Calculations on ordered Sc0.8In0.2N (I4/mmm, No. 139) with r2SCAN yield a mean electron effective mass of 0.28 electron masses.
With PBEsol, we obtain for Al4 As2 P1 Sb1 (Pm, No. 6) (remark: doubtful) a mean electron effective mass of 0.28 electron masses.